| formula | symmetry | case | functional | remark | result |
|---|---|---|---|---|---|
| hydroxylated α-cristobalite SiO₂(101) (single silanols, 4.9 OH/nm²) | - | band of the bend of OH bonded to Zn (one mode per cell) at the reacting site before the step Zn-O-H* + HfCl4 → Zn-O-HfCl3* + HCl (earlier: ZnMe2 binds at O-H and loses Me as CH4, then H2O replaces the grafted group's Me with OH, releasing CH4), 1.6 nm² cell | GGA-PBEsol | not checked against measurements; rough, from few k-points | infrared intensity (per cell, summed over both in-plane directions) 48 km/mol |
| AbBcBbA BcCaCcB → AbBcBbA CaAbAaC interlayer slide in parallel bilayer WSi₂N₄ | - | under a vertical pressure of 4 GPa, sites lettered from the bottom, anions in capitals | r²SCAN+rVV10 | not checked against measurements | 2D elastic constant C11 of one layer 601.3 N/m; 2D elastic constant C12 of one layer 168.4 N/m |
| subsurface interstitial O under the Ni/Si-terminated NiSi(010) surface | - | axes b < a < c, the most weakly bound atom of an adsorbed layer of 10.4 O atoms/nm² (6 per cell), with the others left on the surface, most stable site 2.15 to 4.3 Å deep | RPBE on rescaled rev-vdW-DF2 geometries | the same calculation in rev-vdW-DF2 missed its lab check on pure metals | energy relative to O on the surface 3.15 eV |
| dissociation of adsorbed CH₃CNH into adsorbed CH₂CNH and H on Pt(111) | - | - | rev-vdW-DF2 | this method missed its lab check | activation barrier from the adsorbed reactant 1.34 eV |
| c-indium sesquioxide | - | complex formed by an In monovacancy and a Mo dopant on an In site (V_In–Mo_In), on the In site with 6 O neighbours at a mean 2.18 Å and the In site with 6 O neighbours at a mean 2.19 Å, net spin 1 μB at charge +1 and 0 μB at charge 0 | HISS | one charge is never the lowest (negative U); such values missed their lab check | emission width at 0 K (electron capture at charge +1) 0.52 eV |
| dissociation of adsorbed SiBrN(CH₃)₂ into adsorbed N(CH₃)₂ and SiBr on the (110) surface of tetragonal MoSi₂, Mo/Si-terminated | - | - | RPBE//rev-vdW-DF2 | not checked against measurements | reaction energy (each species adsorbed separately) 0.36 eV |
| In-Zn-O in the amorphous phase (In:Zn at. ratio 5:1) | - | O atom (bonded to 4 In; 3.00 Å from the defect) at an O vacancy (charge +2; the missing O was bonded to 4 In; nearest metals In at 2.3 Å, In at 2.7 Å, In at 2.7 Å, In at 2.8 Å and In at 3.4 Å) | r²SCAN | such values missed their lab check; a learned potential made the glass | quadrupole coupling C_Q of ¹⁷O 1.85 MHz; field-gradient asymmetry η 0.50 |
| aqueous-phase Al–N bond scission in the AlN cluster model Al(OH)₂(H₂O)-NHAl(OH)₂(H₂O) by CH3COOH | - | 3 further explicit waters, etchant at 1 mol/L, a path on which the metal first binds the new group | ωB97M-V/SMD//B3LYP-D4 | this method missed its lab check; the change with temperature is unreliable; rough, as its top isn't a saddle; the metal has fewer neighbors than in many solids, so may react far more easily than its film; the metal may hold too few waters; ωB97M-V's barriers on metals are below measured ones; forms with a further bridge, which can be much lower, were left out | log10 of the Eyring rate per bond in s⁻¹ (80 °C, 1 mol/L of etchant) 5.8 |
| YBr(H₂O)₇²⁺ (aq) | - | square antiprismatic, singlet | ωB97M-V/SMD//B3LYP-D4 with 12 explicit outer waters | a species may have a lower form | total intrinsic atomic orbital charge on the outer waters 0.69 e |
| gaseous Co(C2Me2)(CO)2(NO) | - | name: (2-butyne)dicarbonyl(nitrosyl)cobalt | binary-encounter-Bethe (BEB) theory on G0W0 levels//ωB97X-D3(BJ) | not checked against measurements; spin-contaminated | total electron-impact ionization cross section at 50 eV 20.7 Å²; total electron-impact ionization cross section at 70 eV 22.9 Å²; total electron-impact ionization cross section at 100 eV 23.3 Å²; total electron-impact ionization cross section at 200 eV 20.0 Å²; total electron-impact ionization cross section at 500 eV 12.6 Å²; total electron-impact ionization cross section at 1000 eV 7.87 Å² |
| amorphous HfO₂ sandwiched between TiN(001) electrodes | - | Ti atom (bonded to 5 N at 2.01 to 2.16 Å; 2.2 Å from the defect's centre; in the electrode's outer plane) at an O vacancy (2.2 Å into the amorphous HfO2 from the electrode's outer plane) in a stack | LAK ΔSCF on r²SCAN geometries | atoms' shifts narrowly missed their lab check; one small model of the interface; the stack has a lower, rebuilt form; includes a wider rearrangement of the stack; atoms move off their sites | core-level Ti 2p3/2 binding energy (from the Fermi level, calibrated to one measured line) 454.96 eV; core-level Ti 2p binding-energy shift (relative to the mean line inside the electrode without the defect) -0.10 eV |
| amorphous In-Ga-Zn-O (In:Ga:Zn = 5:1:6) | - | O atom (bonded to 1 In, 1 Ga and 2 Zn at 1.84 to 2.11 Å), defect-free, quenched sample 5 | HSE06 on r²SCAN geometries | such values missed their lab check; a learned potential made the glass | quadrupole coupling C_Q of ¹⁷O 2.63 MHz |
| p(2×2) asymmetric-dimer reconstruction of clean Ge(100) | - | surface Ge atom (bonded to 3 Ge, and to Zr of the adsorbate; 0.3 Å below the adsorbate-free surface's top heavy atom) beside intact adsorbed ZrCl4, coverage 0.78 per nm² | r²SCAN ΔSCF on r²SCAN+rVV10 geometries | its lab check passed, but had no case like this; a 3p hole stands in for the 3d one | core-level Ge 3d5/2 binding energy (from the vacuum level of the adsorbate-free surface, calibrated to one measured line) 33.49 eV; core-level Ge 3d5/2 binding-energy shift (relative to the substrate's own line) -0.31 eV; initial-state part of the Ge 3d5/2 shift (relative to the substrate's own line) -0.29 eV; final-state (screening) part of the Ge 3d5/2 shift (relative to the substrate's own line) -0.02 eV |
| the reaction HCOOH* + Br* → HCOO* + HBr* on Mo(111) | - | - | rev-vdW-DF2 | not checked against measurements | reaction energy (each species adsorbed separately) 1.43 eV |
| initially bare TiN(100), with N replaced by 2 O at 11.2 per nm² | - | recoil ejection of TiO from the surface, kick along the outward normal to the group TiO as a whole with ligands that it shared with its neighbours, which has 4 Ti-O and 2 O-Ti bonds to the surface and whose Ti lies 0.44 Å below the highest atom, 0.71 nm² cell at 0 K, one trajectory after a recoil of 11.08 eV | r²SCAN molecular dynamics | - | kinetic energy of the TiO along the normal (at 9.19 fs) 9.76 eV; kinetic energy of the TiO along the normal (at 19.46 fs) 7.86 eV; kinetic energy of the TiO along the normal (at 30.88 fs) 5.66 eV; kinetic energy of the TiO along the normal (at 44.63 fs) 3.65 eV; kinetic energy of the TiO along the normal (at 61.09 fs) 2.13 eV; kinetic energy of the TiO along the normal (at 83.55 fs) 1.25 eV |
| bare TiO₂ anatase (101) surface | - | Cl atom (in Cl3Si; bonded to Si) of reacted SiCl4 (split into Cl3Si (on O and Ti) and Cl (on Ti)), coverage 0.86 per nm² | PBEsol ΔSCF on r²SCAN+rVV10 geometries | its lab check passed, but had no case like this; other products may be lower | core-level Cl 2p3/2 binding energy (from the vacuum level of the adsorbate-free surface, calibrated to one measured line) 205.47 eV |
| gaseous c-C4H6F2 | - | name: 1,1-difluorocyclobutane | G0W0@ωB97X-D3(BJ)//ωB97X-D3(BJ) | - | binding energy of occupied level 1 (counted from the highest, with levels of like energy grouped) 11.7 eV; binding energy of occupied level 2 (counted from the highest, with levels of like energy grouped) 12.6 eV; binding energy of occupied level 3 (counted from the highest, with levels of like energy grouped) 12.6 eV; binding energy of occupied level 4 (counted from the highest, with levels of like energy grouped) 13.0 eV; binding energy of occupied level 5 (counted from the highest, with levels of like energy grouped) 14.3 eV; binding energy of occupied level 6 (counted from the highest, with levels of like energy grouped) 14.6 eV |
| hafnium disilicide | Cmcm, #63 | free-standing 0.73 nm thick (001) film, 4 atomic layers, 300 K, current along [1-10] | PBEsol + non-self-consistent spin-orbit coupling on rescaled r²SCAN geometries | not checked against measurements | ballistic conductance per width 4.77 G₀/nm; ballistic conductance per cross-sectional area 0.511 ×10¹⁵ S/m²; ratio to the bulk's ballistic conductance per area 2.02; ratio to the bulk's conductivity (at the same constant relaxation time) 2.52 |
| amorphous In-Ga-Zn-O (In:Ga:Zn = 2:1:3) | - | In atom (with a share of the trapped electrons; neighbours O at 2.13, 2.29, 2.34, 2.56 and 2.57 Å; nearest metal Zn at 2.61 Å; 2.85 Å from the defect) at interstitial H (charge -1; as a hydroxyl; nearest metals Zn at 2.5 Å, Zn at 2.6 Å, Zn at 2.6 Å, Ga at 2.7 Å and In at 2.7 Å) | LAK ΔSCF on r²SCAN geometries | not checked against measurements; a learned potential made the glass; it may ionize in a larger cell; metals trap two of the electrons, and in HSE06 such forms are almost never as stable as charge +1; without the cell's charged background, about 0.2 eV higher per unit of positive charge | core-level In 3d binding-energy shift (relative to its element's mean in the defect-free film) -0.54 eV |
| surface reaction Al(C₂H₅)₃I* + Cu* → Al(C₂H₅)₂I* + Cu(C₂H₅)* on η2-CuAl(001) (setting b < c < a) with a mixed Al/Cu surface termination | - | - | r²SCAN+rVV10//rev-vdW-DF2 | this method puts whole depositions too far uphill | reaction energy (each species adsorbed separately) -1.06 eV |
| (100) HfF₄ with one additional HfF₄ unit | - | ligand transfer F* + Sn(acac)2 → acac* + SnF(acac), which hands acac to the added Hf atom (originally bonded to 6 F), 1.52 nm² cell | HSE06-D3(BJ)//r²SCAN+rVV10 | not checked against measurements | energy of the most strongly bound state found (relative to the separated reactants) -3.09 eV; reaction energy (from the most strongly bound state found to the separated products) 1.95 eV |
| W diffusion along the coincidence interface of Mo(001) with TiN(001) | - | matched at 8:9 surface cells, rotated by 45°, TiN strained by -0.7% and -0.7% | GGA-PBEsol | the same calculation in r2SCAN missed its lab check; an idealized interface | migration barrier of the pair of substitutional W and a vacancy on Mo sites (along [010]) 1.98 eV; migration barrier of the pair of substitutional W and a vacancy on Mo sites (along [-100]) 1.98 eV; migration barrier of the W interstitial or interstitialcy (along [010]) 2.00 eV; migration barrier of the W interstitial or interstitialcy (along [-100]) 2.00 eV |
| free-standing (111) slab of polar orthorhombic (Pca21) HfO₂ with 6 cation layers | - | polar axis c, with 1 × (OH⁻ added on the positive face and H⁺ added on the negative face), doped with 2 Al for Hf and 1 O vacancy per 45 Å² cell, dopants in the outermost cation layer at the polarization's negative face | LDA on r²SCAN+rVV10 geometries | not checked against measurements; includes a lasting rearrangement of the host; sensitive to the arrangement of H | change on doping in the vacuum-level step (polarization's positive face minus polarization's negative face) -0.91 eV |
| bare NiAl(110) | - | ordered monolayer of the carboxylic acid C7H6O2 (R-COOH → RCOO* + ½ H2, R = phenyl), 4.33 molecules per nm², 2 per cell | BEEF-vdW on rev-vdW-DF2 geometries | this kind of calculation missed its lab check; such changes were mostly too negative | change in work function on coating -1.90 eV |
| bare AlN(10-10) | - | ordered monolayer of the sulfonic acid C6H6O3S (R-SO3H → RSO3* + H*, R = phenyl, H* on a surface anion), 3.24 molecules per nm², 1 per cell | r²SCAN+rVV10 on rev-vdW-DF2 geometries | this kind of calculation missed its lab check; such changes were mostly too negative | change in work function on coating (the step in the vacuum level, with no band bending) -1.54 eV |
| La₂O₃(0001) (hexagonal, hydroxylated, 10.0 OH/nm²) | - | band of the bend of OH bonded to Hf and two La (the higher in wavenumber of 2 such; one mode per cell) at the reacting site after the step O-H* + O-HfCl3* → (O)2HfCl2* + HCl (earlier: HfCl4 binds at O-H and loses Cl as HCl), 1.2 nm² cell | r²SCAN+rVV10 | not checked against measurements; one of several forms of this termination; the product may have lower forms | infrared intensity (per cell, field normal to the surface) 55 km/mol |
| monoclinic hafnium dioxide | - | complex formed by a Nb dopant on a Hf site and a C dopant on an O site (Nb_Hf–C_O), in its lowest form at each charge | r²SCAN | the supercell may bias an open shell's anisotropy; not checked against measurements | slope of the formation energy with tensile biaxial strain in the (001) plane (charge -2, Fermi level at the valence band top) -109 meV/%; slope of the formation energy with tensile strain under uniaxial stress along [100] (charge -2, Fermi level at the valence band top) -120 meV/% |
| vacuum-separated Hf₀.₅Zr₀.₅O₂ (001) slab containing 6 cation layers and constructed from the monoclinic structure (space group P21/c) | - | Hf and Zr in alternate planes, 2×1 cell, bare, doped with 1 Ca for Hf and 1 O vacancy per 53 Å² cell, dopants in the outermost cation layer at the face with the lower vacuum level before doping | LDA on r²SCAN+rVV10 geometries | the same calculation in r2SCAN+rVV10 missed its lab check | segregation energy from the film's middle (negative if favorable) -2.226 eV per Ca |
| selenium-doped β-Ga₂O₃ (C2/m) at a doping level of 6.3×10²⁰ cm⁻³ (1.11% of the oxygen sites) | - | periodic array of neutral dopants, site beside 3 Ga (1 of them tetrahedral), at the undoped r2SCAN lattice, no spin-orbit coupling | TASK on r²SCAN geometries | not checked against measurements | dopant scattering potential for electrons (rms matrix element times cell volume, between states 0.56 Å⁻¹ apart and 0.92 eV from the band edge) 22 eV Å³ |
| amorphous In-Ga-Zn oxide (In:Ga:Zn = 1:4:1) | - | O atom (bonded to 1 Ga and 3 Zn; 3.73 Å from the defect) at an O vacancy holding two H (charge +2; as one H on metal and a hydroxyl; the missing O was bonded to 2 Ga and 1 Zn; nearest metals Ga at 1.8 Å, Ga at 1.9 Å, Zn at 2.6 Å, Ga at 2.9 Å and Ga at 3.7 Å) | HSE06 on r²SCAN geometries | such values missed their lab check; a learned potential made the glass | quadrupole coupling C_Q of ¹⁷O 2.38 MHz |
| HfSiO4 | I41/amd | Cd on Si's site | r²SCAN | - | Bader charge of the Cd atom (defect charge +2) 1.27 e; Bader charge of the Cd atom (defect charge +1) 1.27 e; Bader charge of the Cd atom (defect charge -2) 1.27 e; Bader charge of the Cd atom (defect charge -4) 0.47 e |
| molybdenum hemicarbide | Pbcn, #60 | Cl trapped at a vacancy of C | r²SCAN | not checked against measurements; the lowest interstitial has a host atom off its site, which may take a high barrier to reach; in the undisturbed crystal it would dissolve less, bind to vacancies more strongly and perhaps move faster | log10 of the vacancies per host atom needed to trap half of the Cl (100 °C) -19.9; log10 of the vacancies per host atom needed to trap half of the Cl (400 °C) -11.1; log10 of the vacancies per host atom needed to trap half of the Cl (800 °C) -7.0 |